First-principles data

Calculations on an O vacancy (charge +1; the missing O was bonded to 2 Ga and 1 Zn; nearest metals Ga at 1.8 Å, Ga at 1.8 Å, Zn at 2.2 Å, Ga at 3.2 Å and In at 3.4 Å) in InGaZnO4 (amorphous, low density, 5.24 g/cm³) with HSE (remark: not checked against measurements; a learned potential made the glass) yield an Eq − ½(E_(q−1) + E_(q+1)) (> 0: charge state q never stable) of 0.82 eV.